formula; space group; case; method; enthalpy relative to the Imma structure [meV/atom]
SnSi2; P6/mmm; at 3 GPa; PET-OMat-S (machine-learned potential); 203.9